r2SCAN gives CuTmS2 [Pnma, orthorhombic] (remark: 4f moments left out) a net spin moment of 0.00 μB/atom.